DFT results

Task: estimate the r²SCAN+rVV10 result for aniline adsorbed on bare α-Al2O3(0001) (molecularly adsorbed at 0.73 per nm²).
Answer: E_def,surf 0.51 eV, energy cost of distorting the adsorbate from its free geometry to its adsorbed geometry 0.09 eV, interaction energy between the distorted adsorbate and distorted surface -2.85 eV and change in nonlocal dispersion energy on adsorption -0.49 eV

Q: What does r²SCAN+rVV10 give for hexafluorobutadiene adsorbed on bare Cu(111) (molecularly adsorbed at 1.14 per nm²)?
A: The E_def,surf is 0.15 eV, the energy cost of distorting the adsorbate from its free geometry to its adsorbed geometry is 2.80 eV, the interaction energy between the distorted adsorbate and distorted surface is -3.63 eV and the change in nonlocal dispersion energy on adsorption is -0.62 eV.

Task: estimate the r²SCAN+rVV10 result for tricarbonyl(2,3-dimethylbutadiene)ruthenium adsorbed on bare Ru(0001) (molecularly adsorbed at 0.99 per nm²) (remark: at best metastable, as a reacted form is lower in r2SCAN+rVV10).
Answer: E_def,surf 0.69 eV, energy cost of distorting the adsorbate from its free geometry to its adsorbed geometry 2.89 eV, interaction energy between the distorted adsorbate and distorted surface -7.73 eV and change in nonlocal dispersion energy on adsorption -1.12 eV

Task: estimate the r²SCAN+rVV10 result for HCl adsorbed on amorphous HfO2 with 6.7 OH per nm² (coverage 0.84 per nm², intact) (remark: one small patch, and a learned potential made the glass; at best metastable, as a reacted form is lower in r2SCAN+rVV10).
Answer: E_def,surf 0.14 eV, energy cost of distorting the adsorbate from its free geometry to its adsorbed geometry 0.22 eV, interaction energy between the distorted adsorbate and distorted surface -0.94 eV, change in nonlocal dispersion energy on adsorption -0.11 eV, ΔZPE of adsorption 0.04 eV and highest harmonic ν̃ of the adsorbate 1440 cm^-1

Task: estimate the r²SCAN+rVV10 result for atomic O adsorbed on amorphous Si3N4 with 4.3 F and 4.3 NH per nm² (coverage 0.86 per nm²) (remark: one small patch, and a learned potential made the glass; the surface is metastable, as it has a lower form; a bond of the surface opens).
Answer: E_def,surf 3.09 eV, interaction energy between the distorted adsorbate and distorted surface -8.69 eV, change in nonlocal dispersion energy on adsorption -0.06 eV, ΔZPE of adsorption 0.12 eV and highest harmonic ν̃ of the adsorbate 1095 cm^-1

Q: What does r²SCAN+rVV10 give for HfBr4 on W(110) with one threefold-hollow O per two surface W atoms in a (2×1) arrangement (molecularly adsorbed at 0.88 per nm²) (remark: partly dissociated, with a bond stretched by over 18%)?
A: The E_def,surf is 0.79 eV, the energy cost of distorting the adsorbate from its free geometry to its adsorbed geometry is 2.82 eV, the interaction energy between the distorted adsorbate and distorted surface is -6.35 eV, the change in nonlocal dispersion energy on adsorption is -0.97 eV, the ΔZPE of adsorption is 0.02 eV and the highest harmonic ν̃ of the adsorbate is 251 cm^-1.

Task: estimate the r²SCAN+rVV10 result for SiMe2(NMe2)2 adsorbed on bare bixbyite In2O3(111) (molecularly adsorbed at 0.56 per nm²).
Answer: E_def,surf 0.26 eV, energy cost of distorting the adsorbate from its free geometry to its adsorbed geometry 0.82 eV, interaction energy between the distorted adsorbate and distorted surface -2.94 eV and change in nonlocal dispersion energy on adsorption -0.81 eV

Q: What does r²SCAN+rVV10 give for OH/c-TaN(100), clean surface, distorted (molecularly adsorbed at 0.65 per nm²) (remark: the thin slab distorts; the surface is metastable, as it has a lower form)?
A: The E_def,surf is 0.45 eV, the energy cost of distorting the adsorbate from its free geometry to its adsorbed geometry is 0.01 eV, the interaction energy between the distorted adsorbate and distorted surface is -5.09 eV, the change in nonlocal dispersion energy on adsorption is -0.09 eV, the ΔZPE of adsorption is 0.12 eV and the highest harmonic ν̃ of the adsorbate is 3817 cm^-1.

Task: estimate the r²SCAN+rVV10 result for BuNH2 adsorbed on bare Cu2O(111) (molecularly adsorbed at 0.81 per nm²).
Answer: E_def,surf 0.42 eV, energy cost of distorting the adsorbate from its free geometry to its adsorbed geometry 0.04 eV, interaction energy between the distorted adsorbate and distorted surface -2.53 eV and change in nonlocal dispersion energy on adsorption -0.41 eV

Task: estimate the r²SCAN+rVV10 result for pyrrole adsorbed on bare NiAl(110) (molecularly adsorbed at 1.08 per nm²).
Answer: E_def,surf 0.01 eV, energy cost of distorting the adsorbate from its free geometry to its adsorbed geometry 0.01 eV, interaction energy between the distorted adsorbate and distorted surface -0.68 eV and change in nonlocal dispersion energy on adsorption -0.33 eV

Q: What does r²SCAN+rVV10 give for the CH4/Si0.5Ge0.5(100) adsorption system, clean p(2×2) substrate with buckled dimers (molecularly adsorbed at 0.82 per nm²) (remark: one random arrangement of the alloy)?
A: The E_def,surf is 0.00 eV, the energy cost of distorting the adsorbate from its free geometry to its adsorbed geometry is 0.00 eV, the interaction energy between the distorted adsorbate and distorted surface is -0.19 eV, the change in nonlocal dispersion energy on adsorption is -0.11 eV, the ΔZPE of adsorption is 0.01 eV and the highest harmonic ν̃ of the adsorbate is 3137 cm^-1.

Q: What does r²SCAN+rVV10 give for pyridine adsorbed on fluorinated wurtzite ZnO(10-10), with 11.9 F per nm² (molecularly adsorbed at 0.75 per nm²) (remark: the surface is metastable, as it has a lower form; a bond of the surface opens)?
A: The E_def,surf is 0.74 eV, the energy cost of distorting the adsorbate from its free geometry to its adsorbed geometry is 0.03 eV, the interaction energy between the distorted adsorbate and distorted surface is -2.30 eV and the change in nonlocal dispersion energy on adsorption is -0.25 eV.

Q: What does r²SCAN+rVV10 give for RuO4 on clean anatase TiO2(101) (molecularly adsorbed at 0.86 per nm²)?
A: The E_def,surf is 0.12 eV, the energy cost of distorting the adsorbate from its free geometry to its adsorbed geometry is 0.02 eV, the interaction energy between the distorted adsorbate and distorted surface is -0.98 eV, the change in nonlocal dispersion energy on adsorption is -0.31 eV, the ΔZPE of adsorption is 0.02 eV and the highest harmonic ν̃ of the adsorbate is 993 cm^-1.

Task: estimate the r²SCAN+rVV10 result for CH2F2 adsorbed on α-cristobalite SiO2(101) with 2.4 OSiMe3 and 2.4 OH per nm² (coverage 0.61 per nm², intact) (remark: one of several forms of this termination).
Answer: E_def,surf 0.04 eV, energy cost of distorting the adsorbate from its free geometry to its adsorbed geometry 0.01 eV, interaction energy between the distorted adsorbate and distorted surface -0.51 eV, change in nonlocal dispersion energy on adsorption -0.21 eV, ΔZPE of adsorption 0.03 eV and highest harmonic ν̃ of the adsorbate 3144 cm^-1

Task: estimate the r²SCAN+rVV10 result for Si2Cl6 adsorbed on the clean TiN(100) surface (molecularly adsorbed at 0.86 per nm²) (remark: partly dissociated, with a bond stretched by over 18%).
Answer: E_def,surf 1.28 eV, energy cost of distorting the adsorbate from its free geometry to its adsorbed geometry 6.00 eV, interaction energy between the distorted adsorbate and distorted surface -10.31 eV and change in nonlocal dispersion energy on adsorption -0.95 eV

Q: What does r²SCAN+rVV10 give for SiMe4 adsorbed on hydroxylated rutile SnO2(110), with 4.7 terminal OH and 4.7 bridging OH per nm² (coverage 0.78 per nm², intact)?
A: The E_def,surf is 0.02 eV, the energy cost of distorting the adsorbate from its free geometry to its adsorbed geometry is 0.01 eV, the interaction energy between the distorted adsorbate and distorted surface is -0.46 eV and the change in nonlocal dispersion energy on adsorption is -0.31 eV.

Task: estimate the r²SCAN+rVV10 result for SiH4 adsorbed on a diamond (111) slab with each outermost C capped by one H (molecularly adsorbed at 1.14 per nm²).
Answer: E_def,surf 0.00 eV, energy cost of distorting the adsorbate from its free geometry to its adsorbed geometry 0.00 eV, interaction energy between the distorted adsorbate and distorted surface -0.17 eV, change in nonlocal dispersion energy on adsorption -0.13 eV, ΔZPE of adsorption 0.02 eV and highest harmonic ν̃ of the adsorbate 2236 cm^-1

Q: What does r²SCAN+rVV10 give for GaMe3 adsorbed on bare β-Mo2N(001) (molecularly adsorbed at 0.69 per nm²) (remark: the surface is metastable, as it has a lower form)?
A: The E_def,surf is 0.28 eV, the energy cost of distorting the adsorbate from its free geometry to its adsorbed geometry is 1.21 eV, the interaction energy between the distorted adsorbate and distorted surface is -3.90 eV and the change in nonlocal dispersion energy on adsorption is -0.63 eV.

Q: What does r²SCAN+rVV10 give for MgCp2 adsorbed on Si(100)-(2×1), with one Cl on each dimer atom (coverage 0.85 per nm², intact)?
A: The E_def,surf is 0.00 eV, the energy cost of distorting the adsorbate from its free geometry to its adsorbed geometry is 0.00 eV, the interaction energy between the distorted adsorbate and distorted surface is -0.48 eV and the change in nonlocal dispersion energy on adsorption is -0.35 eV.

Task: estimate the r²SCAN+rVV10 result for trimethylaluminium on clean Mo(110) (molecularly adsorbed at 0.89 per nm²) (remark: at best metastable, as a reacted form is lower in r2SCAN+rVV10).
Answer: E_def,surf 0.20 eV, energy cost of distorting the adsorbate from its free geometry to its adsorbed geometry 0.58 eV, interaction energy between the distorted adsorbate and distorted surface -2.93 eV and change in nonlocal dispersion energy on adsorption -0.56 eV

Task: estimate the r²SCAN+rVV10 result for CoCp2 adsorbed on bare Co(0001) (molecularly adsorbed at 1.19 per nm²) (remark: partly dissociated, with a bond stretched by over 18%; at best metastable, as a reacted form is lower in r2SCAN+rVV10).
Answer: E_def,surf 0.51 eV, energy cost of distorting the adsorbate from its free geometry to its adsorbed geometry 4.42 eV, interaction energy between the distorted adsorbate and distorted surface -6.87 eV and change in nonlocal dispersion energy on adsorption -1.06 eV

Task: estimate the r²SCAN+rVV10 result for TMA on the clean InP(110) surface (molecularly adsorbed at 0.68 per nm²).
Answer: E_def,surf 0.22 eV, energy cost of distorting the adsorbate from its free geometry to its adsorbed geometry 0.70 eV, interaction energy between the distorted adsorbate and distorted surface -2.37 eV and change in nonlocal dispersion energy on adsorption -0.36 eV

Q: What does r²SCAN+rVV10 give for MgCp2 adsorbed on a free monolayer of MoS2 (molecularly adsorbed at 0.72 per nm²)?
A: The E_def,surf is 0.00 eV, the energy cost of distorting the adsorbate from its free geometry to its adsorbed geometry is 0.00 eV, the interaction energy between the distorted adsorbate and distorted surface is -0.52 eV and the change in nonlocal dispersion energy on adsorption is -0.36 eV.

Task: estimate the r²SCAN+rVV10 result for B2H6 adsorbed on H-terminated Ge(100)-(2×1) with one H per dimer atom (molecularly adsorbed at 0.78 per nm²).
Answer: E_def,surf 0.00 eV, energy cost of distorting the adsorbate from its free geometry to its adsorbed geometry 0.00 eV, interaction energy between the distorted adsorbate and distorted surface -0.20 eV and change in nonlocal dispersion energy on adsorption -0.16 eV